First-principles data

Q: What does r²SCAN give for carbon at the phosphorus position (CP) (site 1 of 2) in Al3PAs2 in Pm, no. 6 (substituted fraction x = 1/8)?
A: The lattice constant a is 6.827 Å, the lattice constant b is 3.930 Å, the lattice constant c is 9.651 Å, the mean distance from the doped site to its 4 nearest neighbours is 2.008 Å and the change in volume per atom is -2.214 %.

Q: What does GGA-PBEsol give for a (010) film of Hf2Co2Zn (about 10 Å thick (on the ordered crystal's own axes), with Ni for the outermost Co)?
A: The density of states within about 0.2 eV of the Fermi level is 0.787 states/eV per atom.

Task: estimate the r2SCAN+D3(BJ)-ATM result for ordered Sr0.25Ca0.75Cu in P3m1, no. 156.
Answer: density of states within about 0.4 eV of the Fermi level 0.580 states/eV per atom

Task: estimate the BEEF-vdW result for Sc2SbBi in R-3m, no. 166.
Answer: density of states within about 0.4 eV of the Fermi level 0.222 states/eV per atom

Q: What does GW (G0W0@r2SCAN) give for oxygen at the fluorine position (OF) in tetragonal magnesium fluoride (dopant: O, 6.25%)?
A: The calculated widest gap near the Fermi level is 7.077 eV and the calculated gap between filled and empty levels is 7.077 eV.
In the lab, undoped MgF2 (P42/mnm) shows an optical gap of 11.8 eV (single crystal, approximate one-photon absorption edge).

Q: What does vdW-DF3-opt1 give for Ca3Zr3Te3S2O16 in P1, no. 1 (dopants close together) (remark: doubtful)?
A: The calculated widest gap near the Fermi level is 0.977 eV.

Q: What does GGA-PBEsol give for WCo2Ni in I-4m2, no. 119?
A: The volume is 11.4 Å³ per atom.

Q: What does rVV10 give for a nanosheet of AuInTe2 in Pccm, no. 49 (1L)?
A: The ionization potential is 5.62 eV.